[r2SCAN meta-GGA] tetragonal KNi2S2 (No. 139): real part of the dielectric function at 633 nm = 4.1, imaginary part of the dielectric function at 633 nm = 5.3